DFT results

[WC] MoWPt2Pd2 (space group No. 25): density of states within about 0.4 eV of the Fermi energy = 0.577 states/eV per atom
[HSE06] CoNi3Al4 (space group No. 65), point defect Zn_Al, 12.5% Zn substitution: density of states within about 0.4 eV of the Fermi energy = 0.235 states/eV per atom, spin polarization ratio near the Fermi energy = 3.94 %, total spin magnetic moment of the cell = 3.631 μB, highest spin moment of any atom = 1.445 μB
[r2SCAN] Rh2CuAl (space group No. 225): density of states within about 0.4 eV of the Fermi energy = 0.911 states/eV per atom
[PBEsol] Ti6NiAl2 (space group No. 189): density of states within about 0.4 eV of the Fermi energy = 1.114 states/eV per atom